Simulation summary

Zr8C4O [P-4m2, #115], neutral native O interstitial (O_i), 26-atom cell, chemical potentials of the pure elements | DFT-HSE06 (remark: doubtful: it includes the strain energy of another functional's geometry) | defect formation enthalpy ΔH_f -5.42 eV
Ru3Pt4NiAl4 [Cm], Cu substituting for Pt (next to 3 Al and 5 Ru), 1 in 12 | optB88-vdW | density of states within about 0.4 eV of the Fermi energy 0.724 states/eV per atom
MnCo2Sn [P4/mmm, #123], neutral Sn-on-Mn antisite defect (SnMn), simulation box of 32 atoms | DFT-r2SCAN | mean radial displacement of the defect's first coordination shell (positive outward) 0.040 Å | largest atomic shift in the host crystal 0.089 Å
Zr3Te2 [I4/mmm] | DFT (LDA) | density of states within about 0.4 eV of the Fermi energy 0.780 states/eV per atom